DFT results

PBEsol run on Zr4AuCu (Cmmm) finished: mean density of states in a window of roughly ±0.2 eV centred on E_F = 0.625 states/eV per atom, Hill-averaged shear modulus G_H = 43.63 GPa, polycrystalline Young's modulus (Hill) = 117.3 GPa, polarization-averaged intraband plasma energy = 3.617 eV, direction-averaged ρλ = 16.27 10⁻¹⁶ Ω m², Poisson's ratio ν_H in the Hill approximation = 0.344